r²SCAN gives a Zn atom (neighbours O at 1.96, 2.01, 2.02 and 2.03 Å; nearest metal Zn at 2.80 Å; 5.07 Å from the defect) at an O vacancy holding one H (charge 0; as H on metal; the missing O was bonded to 1 In, 1 Ga and 1 Zn; nearest metals In at 1.8 Å, Zn at 2.0 Å, Ga at 2.3 Å, In at 3.7 Å and Zn at 4.1 Å) in amorphous InGaZnO4 of low density (4.75 g/cm³) (remark: not checked against measurements; a learned potential made the glass; the isotropic part lacks core polarization; this form is never the stable one in HSE06) an isotropic ⁶⁷Zn hyperfine coupling of 10.6 MHz, a principal ⁶⁷Zn hyperfine value (smallest in size) of 9.7 MHz, a principal ⁶⁷Zn hyperfine value (middle in size) of 10.1 MHz and a principal ⁶⁷Zn hyperfine value (largest in size) of 12.1 MHz.